{"compound": "Cd3Sn intermetallic", "space_group": "Pm-3m", "method": "r²SCAN", "B_0 [GPa]": 52}